{"compound": "LuHf2In5", "space_group": "Cmmm", "method": "OFR2", "remark": "doubtful: it includes the strain energy of another functional's geometry", "E_f [eV/atom]": -0.20}
{"compound": "HfNiGe2", "space_group": "Pmn21", "method": "DFT-r2SCAN", "E_f [eV/atom]": -0.36}
{"compound": "AgAuCu4Ga2Te8", "space_group": "Imm2", "method": "DFT-HSE06", "E_f [eV/atom]": -0.21}
{"compound": "Ca2Hf3O8", "space_group": "C2/m", "method": "DFT (LDA)", "remark": "doubtful: it includes the strain energy of another functional's geometry", "E_f [eV/atom]": -3.79}
{"compound": "HfIrGa5", "space_group": "P4/mmm", "method": "DFT-r2SCAN", "E_f [eV/atom]": -0.45}
{"compound": "Hf4TiVN4", "space_group": "Cm", "method": "DFT-r2SCAN", "E_f [eV/atom]": -1.56}
{"compound": "Fe4PdNi7", "space_group": "P-1", "method": "DFT-r2SCAN", "E_f [eV/atom]": -0.05}
{"compound": "Rh4Ag5", "space_group": "I4/mmm", "method": "DFT-r2SCAN", "E_f [eV/atom]": 0.28}
{"compound": "Al2SiO5", "space_group": "Cmcm", "method": "BEEF-vdW", "remark": "doubtful: it includes the strain energy of another functional's geometry", "E_f [eV/atom]": -2.87, "experiment": "Al2SiO5 (sillimanite, Pnma): formation enthalpy -619.8 kcal/mol (298 K)"}
{"compound": "Rh2Pt4In5Sn3", "space_group": "Pm", "method": "vdW-DF2", "remark": "doubtful: it includes the strain energy of another functional's geometry", "E_f [eV/atom]": -0.23}
{"compound": "Ti3AgTe6", "space_group": "R-3", "method": "DFT-PBEsol", "E_f [eV/atom]": -0.61}
{"compound": "Na3AsS4", "space_group": "Pmn21", "method": "DFT (LDA)", "remark": "doubtful: it includes the strain energy of another functional's geometry", "E_f [eV/atom]": -0.76}
{"compound": "Zn3SeTe2", "space_group": "P63mc", "method": "DFT-r2SCAN", "E_f [eV/atom]": -0.63}
{"compound": "RbTlI2", "space_group": "R-3m", "method": "DFT-r2SCAN", "E_f [eV/atom]": -1.36}
{"compound": "Sr2MnRh4Sb3", "space_group": "P-4m2", "method": "mBEEF", "remark": "not the ground state; doubtful: it includes the strain energy of another functional's geometry", "E_f [eV/atom]": -0.79}
{"compound": "AgCuS6", "space_group": "C2/m", "method": "r2SCAN+D3(BJ)", "E_f [eV/atom]": -0.10}